DFT results

Formula, Space group, System, Functional, Remark, Seebeck coefficient S at T = 300 K and doping concentration 1e+18 cm⁻³ [uV/K], Seebeck coefficient S at T = 300 K and doping concentration 1e+19 cm⁻³ [uV/K], Seebeck coefficient S at T = 300 K and doping concentration 1e+20 cm⁻³ [uV/K], Seebeck coefficient S at T = 300 K and doping concentration 1e+21 cm⁻³ [uV/K]
orthorhombic NaBF4, -, mobile holes (h⁺), r²SCAN+SOC, "The holes are so heavy that they may hop rather than move in bands, which the calculation assumes", 826, 627, 430, 238
Sr3Mg2Cu2Sb4, P-3m1, CB electrons, HSE06+SOC, -, -510, -314, -136, -52
chalcopyrite CuBSe2, -, mobile holes (h⁺), HSE06+SOC, -, 405, 220, 96, 52
SrCaZnP2, Cmc2_1, CB electrons, r²SCAN+SOC, "The undoped crystal's own electrons and holes change the coefficient by 10 μV/K or more up to 10¹⁸ per cm³ at 600 K and up to 10¹⁹ at 900 K, and the second set's often at heavier doping and lower temperature too. Those values hang on the gap, and on giving electrons and holes the same relaxation time. r2SCAN usually makes a gap too narrow. HSE06 gives these bands a gap of 0.99 eV", -507, -310, -118, -14